ωB97M-V//r2SCAN+rVV10 predicts that the reaction SnH3* → SnH* + H2(g) (elimination from an adsorbed fragment; the group's H leaves with one of its own H atoms) at the two atoms of one dimer (Ge-SnH3 and Ge-H) on H-terminated Si(001)-(2×1) except at the reaction site (2.36 nm² cell) (remark: not checked against measurements; the surface rearranged as it relaxed) has a net reaction energy to the desorbed, separated products of 0.78 eV, a surface reaction energy excluding product desorption of 0.61 eV and a desorption energy of the volatile product of 0.17 eV.

RPBE//rev-vdW-DF2 gives the bond-breaking step that turns adsorbed SiClI2 into adsorbed SiClI plus iodine adatom on Ni/Si-terminated NiSi(111) (remark: not checked against measurements; the surface itself rearranges; a bond is so stretched that an adsorbate may be little more than its pieces) a ΔE of reaction with adsorbates at infinite separation of -0.73 eV.

rev-vdW-DF2 predicts that C2H2_ads → CHC_ads + H_ads on silicon-terminated Mo5Si3(110) (remark: not checked against measurements) has a ΔE of reaction with adsorbates at infinite separation of 0.45 eV.

rev-vdW-DF2 predicts that COH(ads) → OH(ads) + C(ads) on Mo(111) (remark: not checked against measurements) has a ΔE of reaction with adsorbates at infinite separation of -1.20 eV.

optB88-vdW//rev-vdW-DF2 predicts that the reaction CCN* → C2* + N* on Si-terminated NiSi2(111) (remark: not checked against measurements) has a ΔE of reaction with adsorbates at infinite separation of 1.17 eV.

r2SCAN+rVV10 gives the reaction O-H* + O-Ru(C5H5)* → (O)2Ru* + CpH (later ligand exchange; following O-H* + RuCp2 → O-Ru(C5H5)* + CpH; the grafted Ru is bonded to one O and one OH of the surface) on amorphous SiO2 with 4.1 OH per nm² (1.45 nm² cell) (remark: not checked against measurements; may be largely strain; one patch of a glass that a learned potential made) a net reaction energy to the desorbed, separated products of 3.63 eV, a surface reaction energy excluding product desorption of 0.74 eV and a desorption energy of the volatile product of 2.89 eV.

rev-vdW-DF2 predicts that *CHCHCHCHC → *CCHCHCHC + *H over Ru(0001) (remark: not checked against measurements) has a ΔE of reaction with adsorbates at infinite separation of -0.42 eV.

rev-vdW-DF2 gives the reaction AlClI2* → AlClI* + I* on Al/Sc-terminated Al3Sc(111) (remark: this method puts whole depositions too far uphill) a ΔE of reaction with adsorbates at infinite separation of -0.12 eV.